Simulation summary

## NbAgIn₂ [P4/mmm], neutral niobium self-interstitial, 32-atom cell
rev-vdW-DF2 results
mean density of states in a window of roughly ±0.4 eV centred on E_F: 0.517 states/eV per atom

## TiMo₃Se₅Te₃ [P1]
DFT-LDA results
mean density of states in a window of roughly ±0.4 eV centred on E_F: 0.394 states/eV per atom

## ZnAl [P4/nmm], neutral interstitial carbon, 32-atom cell
r2SCAN+rVV10 results
remark: doubtful
mean density of states in a window of roughly ±0.4 eV centred on E_F: 0.295 states/eV per atom

## W2MoSiC4 [P3m1], neutral Si-on-Mo antisite, 32-atom cell
r2SCAN meta-GGA results
mean density of states in a window of roughly ±0.4 eV centred on E_F: 0.456 states/eV per atom

## MgRuNiGa [F-43m], neutral Ni vacancy, 32-atom cell
HSE06 hybrid DFT results
mean density of states in a window of roughly ±0.4 eV centred on E_F: 0.329 states/eV per atom

## BaIr₂BP [I4mm]
DFT (PBEsol) results
mean density of states in a window of roughly ±0.4 eV centred on E_F: 0.274 states/eV per atom

## Hf₃ZnO [Cmcm], zinc-site indium, 1 in 6
r2SCAN meta-GGA results
mean density of states in a window of roughly ±0.4 eV centred on E_F: 0.516 states/eV per atom

## Ca₂InGaN₂ [P4mm], calcium-site ytterbium (site 1 of 2), 1 in 8
GAM results
mean density of states in a window of roughly ±0.4 eV centred on E_F: 0.130 states/eV per atom

## Au₃Zn [P-6m2]
HLE17 results
remark: doubtful
mean density of states in a window of roughly ±0.4 eV centred on E_F: 0.307 states/eV per atom

## Mn3As [P21/m], Ge substituting for As, 1 in 8
r2SCAN+rVV10 results
remark: doubtful: the run may have ended in a false, metastable or unconverged electronic or spin state
mean density of states in a window of roughly ±0.4 eV centred on E_F: 0.554 states/eV per atom
spin polarization near the Fermi level: -36.40 %
net magnetic moment of the simulation cell (spin only): 26.05 μB

## ScRh₃B₄ [P6₃/m], scandium-site magnesium, 1 in 4
DFT (PBEsol) results
mean density of states in a window of roughly ±0.4 eV centred on E_F: 0.218 states/eV per atom

## Fe₂Co₃ [P-6m2], cobalt-site iridium (site 4 of 4), 16.7% Ir
PBEsol+SOC results
mean density of states in a window of roughly ±0.4 eV centred on E_F: 1.457 states/eV per atom
net magnetic moment of the simulation cell (spin only): 17.82 μB
largest single-site spin moment (m_max): 2.463 μB
max. abs. orbital moment on a single atom: 0.084 μB

## LaTa₂Ir₂ [I4/mmm], iridium-site gold, 1 in 10
HSE06 hybrid DFT results
mean density of states in a window of roughly ±0.4 eV centred on E_F: 0.512 states/eV per atom

## YNiGa [Pnma], neutral nickel-on-yttrium antisite defect, 24-atom cell
mTASK results
mean density of states in a window of roughly ±0.4 eV centred on E_F: 0.563 states/eV per atom

## Cu₂GeTe₃ [Cm]
TASK results
mean density of states in a window of roughly ±0.4 eV centred on E_F: 0.159 states/eV per atom

## Hf₂Nb₂In [I4/mmm], indium-site zinc, 1 in 5
r2SCAN+SOC results
mean density of states in a window of roughly ±0.4 eV centred on E_F: 0.857 states/eV per atom